{"compound": "a 6-atom Re cluster on monolayer 1T-HfS2", "system": "lowest form found, unreacted with the surface", "method": "DFT-PBEsol", "remark": "the same calculation in r2SCAN+rVV10 missed its lab check; a much lower form may have been missed; a larger cell may hold a lower, longer shape; rests on an intact structure that is metastable against reacting with the surface; the flat form isn't level", "single-atom removal energy, referenced to an isolated adatom on the surface [eV]": 2.22}
{"compound": "Mn_5 adsorbed on pristine β-Si3N4(0001)", "system": "lowest form found, unreacted with the surface", "method": "DFT-PBEsol", "remark": "the same calculation in r2SCAN+rVV10 missed its lab check; an atom lies within the surface; the surface is metastable, as it has a lower form", "single-atom removal energy, referenced to an isolated adatom on the surface [eV]": -0.79}
{"compound": "Cu_5 cluster on α-cristobalite SiO2(101) (2.4 OSiMe3/nm², 2.4 OH/nm²)", "system": "lowest form found, unreacted with the surface", "method": "DFT-PBEsol", "remark": "the same calculation in r2SCAN+rVV10 missed its lab check; an atom lies within the surface; may include a change of the surface itself; includes the cost of raising sunken adatoms to the surface; rests on an intact structure that is metastable against reacting with the surface", "single-atom removal energy, referenced to an isolated adatom on the surface [eV]": 1.93}
{"compound": "6-atom Au cluster on TiN(111) terminated by a complete F layer at the positions of the next N layer", "system": "lowest form found, unreacted with the surface", "method": "RPBE", "remark": "the same calculation in r2SCAN+rVV10 missed its lab check; the intact adatom is only metastable; a larger cell may hold a lower, longer shape; the program warned about an electronic state; an idealized termination", "single-atom removal energy, referenced to an isolated adatom on the surface [eV]": 2.69}
{"compound": "a 4-atom Ta cluster on Si(111), with one CH3 on each top Si atom", "system": "lowest form found, unreacted with the surface", "method": "rev-vdW-DF2", "remark": "the same calculation in r2SCAN+rVV10 missed its lab check; may include a change of the surface itself; includes a change of depth between the clusters; rests on an intact structure that is metastable against reacting with the surface", "single-atom removal energy, referenced to an isolated adatom on the surface [eV]": 6.40}
{"compound": "Rh_3 on clean monoclinic WO3(001)", "system": "lowest form found, unreacted with the surface", "method": "DFT-PBEsol", "remark": "the same calculation in r2SCAN+rVV10 missed its lab check; an atom lies within the surface; the flat form isn't level", "single-atom removal energy, referenced to an isolated adatom on the surface [eV]": 0.94}